First-principles data

Al₂Ca₂LaNi₄ (C2/m) by r²SCAN => interband ε2 (0.5 eV) 81, interband ε2 (0.75 eV) 42, interband ε2 (1 eV) 28, interband ε2 (1.25 eV) 20, interband ε2 (1.5 eV) 19, interband ε2 (2 eV) 14